- hexagonal VN [No. 187], vacancy-assisted manganese migration, substituting for V, as a complex with a vacant V site: RPBE on r²SCAN geometries (remark: the same calculation in r2SCAN missed its lab check) diffusion activation energy at constant vacancy concentration 2.21 eV
- hexagonal MoC [No. 187], vacancy-assisted osmium migration, on the C sublattice, in a pair with one C vacancy: PBEsol on r²SCAN geometries (remark: the same calculation in r2SCAN missed its lab check) diffusion activation energy at constant vacancy concentration 1.76 eV
- cubic Mo₃Al [No. 223], vacancy-assisted sodium migration, on the Mo sublattice, in a pair with one Mo vacancy: RPBE on r²SCAN geometries (remark: the same calculation in r2SCAN missed its lab check; an upper bound) diffusion activation energy at constant vacancy concentration 2.31 eV
- Ti2AlN [P63/mmc], Nb migration by the vacancy mechanism, on Al's site, paired with a vacancy of Al: PBEsol on r²SCAN geometries (remark: the same calculation in r2SCAN missed its lab check) diffusion activation energy at constant vacancy concentration 0.88 eV
- cubic NiSi₂ [No. 225], vacancy-assisted copper migration, on the Si sublattice, in a pair with one Si vacancy: RPBE on r²SCAN geometries (remark: the same calculation in r2SCAN missed its lab check) diffusion activation energy at constant vacancy concentration 1.51 eV
- cubic PtAl₂ [No. 225], vacancy-assisted yttrium migration, on the Al sublattice, in a pair with one Al vacancy: RPBE on r²SCAN geometries (remark: the same calculation in r2SCAN missed its lab check; may not be converged with the cell's size) diffusion activation energy at constant vacancy concentration 0.35 eV
- orthorhombic TiSi₂ [No. 70], vacancy-assisted calcium migration, substitutional on the Si site, paired with V_Si, lattice parameters a < b < c: RPBE on r²SCAN geometries (remark: the same calculation in r2SCAN missed its lab check) diffusion activation energy at constant vacancy concentration 0.34 eV
- cubic NiAl [No. 221], vacancy-assisted silicon migration, initial configuration Si on Ni site plus V(Ni), ground-state pair has Si shifted to the Al site: r2SCAN (remark: this method missed its lab check; an upper bound) diffusion activation energy at constant vacancy concentration 1.97 eV
- cubic AuAl₂ [No. 225], vacancy-assisted ruthenium migration, on the Al sublattice, in a pair with one Al vacancy: r2SCAN (remark: this method missed its lab check; an upper bound) diffusion activation energy at constant vacancy concentration 0.85 eV
- NbAl3 [I4/mmm], W migration by the vacancy mechanism, starting from W on Al's site and a vacancy of Al, whose lowest pair has W moved to Nb's site: r2SCAN (remark: this method missed its lab check; an upper bound) diffusion activation energy at constant vacancy concentration 0.70 eV
- hexagonal MoP [No. 187], vacancy-assisted manganese migration, on the P sublattice, in a pair with one P vacancy: r2SCAN (remark: this method missed its lab check; an upper bound) diffusion activation energy at constant vacancy concentration 1.83 eV
- tetragonal Ru₂Al₃ [No. 139], vacancy-assisted vanadium migration, on the Al sublattice, in a pair with one Al vacancy: r2SCAN (remark: this method missed its lab check) diffusion activation energy at constant vacancy concentration 1.04 eV
- Ti2AlC [P63/mmc], Pt migration by the vacancy mechanism, on Al's site, paired with a vacancy of Al: optB86b-vdW on r²SCAN geometries (remark: the same calculation in r2SCAN missed its lab check) diffusion activation energy at constant vacancy concentration 0.66 eV